Simulation summary

| Crystal | Space group | Case | Theory | Remark | Result |
|---|---|---|---|---|---|
| an extra Pt atom in amorphous Ta36Si14N50 | - | relaxed from the largest voids, mean over sites | RPBE on r²SCAN geometries | not checked against measurements; a learned potential made the glass; the glass settled further at some sites | solution energy (against bulk Pt) 0.34 eV |
| diamond cubic silicon | Fd$\bar{3}$m, #227 | Si interstitial (Si$_{\mathrm{i}}$), charge -1, spin 1/2, about C2v symmetry, nucleus: Si with 4 Si at 2.35 to 2.36 Å, 6.72 Å from the atom with the most spin, mean of 4 alike | PBEsol on HSE06 geometries | probably depends on the cell's size; sensitive to the k-mesh; rough, as it's sensitive to the k-mesh; the isotropic part lacks core polarization | isotropic ²⁹Si hyperfine coupling a -5.50 MHz; axial ²⁹Si hyperfine coupling b (A∥ = a + 2b) -0.21 MHz |
| gaseous Ti(NMe2)4 | - | name: tetrakis(dimethylamido)titanium (TDMAT) | ωB97M-V//ωB97X-D3(BJ) | - | Ti 3d share of the extra electron's orbital in the relaxed anion 93 %; root-mean-square radius of the extra electron's orbital in the relaxed anion 1.1 Å |
| unmodified copper (100) | - | ordered monolayer of the carboxylic acid C9H18O2 (R-COOH → RCOO* + ½ H2, R = octyl), Γ = 3.94 molecules nm⁻², 1/cell | rev-vdW-DF2 | this kind of calculation missed its lab check; such changes were mostly too negative | change in work function on coating -0.88 eV |